Computed values

formula & case & functional & result \\
\hline
first transition state in the aqueous oxidation of the Si-H bond of SiH(GeH3)2-H (a cluster model of SiGe) by H2O2 with F⁻ & 3 further explicit waters, etchant at 1 mol/L, its parts already together, multistep oxidation; at this point: Si-O forms and 2 H transfers & ωB97M-V/SMD//B3LYP-D4 & Si-H Wiberg bond order (bond to the leaving group) 0.94; intrinsic atomic orbital charge on the central Si 0.38 e; intrinsic atomic orbital charge on the leaving H -0.14 e; Si-O Wiberg bond order (forming bond) 0.18 \\
first transition state in the aqueous cleavage of the Si-H bond of Si(SiH3)(OH)2-H (a cluster model of silicon) by HF with H3O⁺ & 3 further explicit waters, etchant at 1 mol/L, its parts already together, associative path; at this point: Si-F forms and 3 H transfers & ωB97M-V/SMD//B3LYP-D4 & Si-H Wiberg bond order (bond to the leaving group) 0.87; intrinsic atomic orbital charge on the central Si 1.20 e; intrinsic atomic orbital charge on the leaving H -0.19 e; Si-F Wiberg bond order (forming bond) 0.19 \\
first transition state in the aqueous cleavage of the Si-H bond of Si-H on the dimer of a nine-atom cage cut from Si(100) and capped with H (a cluster model of silicon) by F⁻ & 3 further explicit waters, etchant at 1 mol/L, associative path; at this point: Si-F forms & ωB97M-V/SMD//B3LYP-D4 & Si-H Wiberg bond order (bond to the leaving group) 0.93; intrinsic atomic orbital charge on the central Si 0.23 e; intrinsic atomic orbital charge on the leaving H -0.11 e; Si-F Wiberg bond order (forming bond) 0.14 \\
first transition state in the aqueous oxidation of the Si-H bond of Si-H at a corner of a ten-atom cage cut from silicon and capped with H, as on a (111) face (a cluster model of silicon) by H2O2 with F⁻ & 3 further explicit waters, etchant at 1 mol/L, its parts already together, multistep oxidation; at this point: Si-O forms and 2 H transfers & ωB97M-V/SMD//B3LYP-D4 & Si-H Wiberg bond order (bond to the leaving group) 0.93; intrinsic atomic orbital charge on the central Si 0.19 e; intrinsic atomic orbital charge on the leaving H -0.11 e; Si-O Wiberg bond order (forming bond) 0.13 \\
the first transition state in the aqueous cleavage of the Si-H bond of Si(OSiH3)2(SiH3)-H (a cluster model of silicon's native oxide) by water (helped by NH3) & 3 further explicit waters, etchant at 1 mol/L, associative path; at this point: Si-O forms and H transfer & ωB97M-V/SMD//B3LYP-D4 & Si-H Wiberg bond order (bond to the leaving group) 0.85; intrinsic atomic orbital charge on the central Si 1.19 e; intrinsic atomic orbital charge on the leaving H -0.21 e; Si-O Wiberg bond order (forming bond) 0.43 \\
second transition state in the aqueous cleavage of the Si-H bond of Si-H at a corner of a ten-atom cage cut from silicon and capped with H, as on a (111) face (a cluster model of silicon) by water (helped by H3PO4) & 3 further explicit waters, etchant at 1 mol/L, associative path; at this point: Si-H breaks and 2 H transfers & ωB97M-V/SMD//B3LYP-D4 & Si-H Wiberg bond order (bond to the leaving group) 0.39; intrinsic atomic orbital charge on the central Si 0.51 e; intrinsic atomic orbital charge on the leaving H -0.29 e \\
second transition state in the aqueous cleavage of the Si-H bond of Si(OSiH3)(SiH3)2-H (a cluster model of silicon's native oxide) by HF with H3O⁺ & 3 further explicit waters, etchant at 1 mol/L, its parts already together, associative path; at this point: H transfer & ωB97M-V/SMD//B3LYP-D4 & Si-H Wiberg bond order (bond to the leaving group) 0.90; intrinsic atomic orbital charge on the central Si 0.69 e; intrinsic atomic orbital charge on the leaving H -0.15 e \\
first intermediate in the aqueous cleavage of the Si-H bond of SiH(NH2)2-H (a cluster model of hydrogen-rich nitride or polysilazane) by HF2⁻ & 3 further explicit waters, etchant at 1 mol/L, associative path; at this point: adduct & ωB97M-V/SMD//B3LYP-D4 & Si-H Wiberg bond order (bond to the leaving group) 0.85; intrinsic atomic orbital charge on the central Si 1.33 e; intrinsic atomic orbital charge on the leaving H -0.24 e; Si-F Wiberg bond order (new bond) 0.46 \\
first transition state in the aqueous oxidation of the Si-H bond of Si(OH)3-H by H2O2 with F⁻ & 3 further explicit waters, etchant at 1 mol/L, its parts already together, multistep oxidation; at this point: Si-O forms and 3 H transfers & ωB97M-V/SMD//B3LYP-D4 & Si-H Wiberg bond order (bond to the leaving group) 0.76; intrinsic atomic orbital charge on the central Si 1.63 e; intrinsic atomic orbital charge on the leaving H -0.32 e; Si-O Wiberg bond order (forming bond) 0.45 \\